According to scalar-relativistic ωB97M-V, the Mo + Cs system (two neutral atoms in free space) (lowest-lying state found, classical elastic scattering, repulsive part of the interaction, vs. relative kinetic energy) (remark: not checked against measurements) has a transport cross section at 100 eV of 5.69 Å², a transport cross section at 300 eV of 3.60 Å², a transport cross section at 1000 eV of 1.96 Å² and a transport cross section at 3000 eV of 1.06 Å².

According to scalar-relativistic Hartree-Fock, the Li + Bi system (two neutral atoms in free space) (lowest-lying state found, classical elastic scattering, repulsive part of the interaction, vs. relative kinetic energy) (remark: not checked against measurements) has a transport cross section at 100 eV of 2.54 Å², a transport cross section at 300 eV of 1.35 Å², a transport cross section at 1000 eV of 0.586 Å² and a transport cross section at 3000 eV of 0.245 Å².

At the scalar-relativistic PBE0 level, the Hf + Bi system (two neutral atoms in free space) (lowest-lying state found, classical elastic scattering, repulsive part of the interaction, vs. relative kinetic energy) (remark: not checked against measurements) shows a transport cross section at 100 eV of 6.06 Å², a transport cross section at 300 eV of 3.92 Å², a transport cross section at 1000 eV of 2.29 Å² and a transport cross section at 3000 eV of 1.33 Å².

According to scalar-relativistic Hartree-Fock, the Ga + Hf system (two neutral atoms in free space) (lowest-lying state found, classical elastic scattering, repulsive part of the interaction, vs. relative kinetic energy) (remark: not checked against measurements) has a transport cross section at 100 eV of 4.56 Å², a transport cross section at 300 eV of 2.85 Å², a transport cross section at 1000 eV of 1.62 Å² and a transport cross section at 3000 eV of 0.912 Å².

At the scalar-relativistic LDA level, the O + Cd system (two neutral atoms in free space) (lowest-lying state found, classical elastic scattering, repulsive part of the interaction, vs. relative kinetic energy) (remark: not checked against measurements) shows a transport cross section at 100 eV of 2.82 Å², a transport cross section at 300 eV of 1.68 Å², a transport cross section at 1000 eV of 0.853 Å² and a transport cross section at 3000 eV of 0.390 Å².

At the scalar-relativistic ωB97M-V level, the Na + Lu system (two neutral atoms in free space) (lowest-lying state found, classical elastic scattering, repulsive part of the interaction, vs. relative kinetic energy) (remark: not checked against measurements) shows a transport cross section at 100 eV of 3.58 Å², a transport cross section at 300 eV of 2.05 Å², a transport cross section at 1000 eV of 1.06 Å² and a transport cross section at 3000 eV of 0.531 Å².

According to scalar-relativistic MP2, the K + Xe system (two neutral atoms in free space) (lowest-lying state found, classical elastic scattering, repulsive part of the interaction, vs. relative kinetic energy) (remark: not checked against measurements) has a transport cross section at 100 eV of 5.38 Å², a transport cross section at 300 eV of 3.06 Å², a transport cross section at 1000 eV of 1.48 Å² and a transport cross section at 3000 eV of 0.719 Å².

At the scalar-relativistic ωB97M-V level, the Na + I system (two neutral atoms in free space) (lowest-lying state found, classical elastic scattering, repulsive part of the interaction, vs. relative kinetic energy) (remark: not checked against measurements) shows a transport cross section at 100 eV of 3.73 Å², a transport cross section at 300 eV of 2.23 Å², a transport cross section at 1000 eV of 1.11 Å² and a transport cross section at 3000 eV of 0.521 Å².

According to scalar-relativistic ωB97M-V, the Br + Pt system (two neutral atoms in free space) (lowest-lying state found, classical elastic scattering, repulsive part of the interaction, vs. relative kinetic energy) (remark: not checked against measurements) has a transport cross section at 100 eV of 4.85 Å², a transport cross section at 300 eV of 3.22 Å², a transport cross section at 1000 eV of 1.84 Å² and a transport cross section at 3000 eV of 1.02 Å².

At the scalar-relativistic LDA level, an isolated pair of neutral Ni and Hg atoms (lowest electronic state found, classical scattering by the repulsive part of the potential, by centre-of-mass energy) (remark: not checked against measurements) shows a transport cross section at 100 eV of 4.55 Å², a transport cross section at 300 eV of 2.92 Å², a transport cross section at 1000 eV of 1.65 Å² and a transport cross section at 3000 eV of 0.924 Å².

At the scalar-relativistic LDA level, an isolated pair of neutral P and Rh atoms (lowest electronic state found, classical scattering by the repulsive part of the potential, by centre-of-mass energy) (remark: not checked against measurements) shows a transport cross section at 100 eV of 3.55 Å², a transport cross section at 300 eV of 2.27 Å², a transport cross section at 1000 eV of 1.17 Å² and a transport cross section at 3000 eV of 0.566 Å².

According to scalar-relativistic ωB97M-V, the Co + Y system (two neutral atoms in free space) (lowest-lying state found, classical elastic scattering, repulsive part of the interaction, vs. relative kinetic energy) (remark: not checked against measurements) has a transport cross section at 100 eV of 3.57 Å², a transport cross section at 300 eV of 2.33 Å², a transport cross section at 1000 eV of 1.35 Å² and a transport cross section at 3000 eV of 0.701 Å².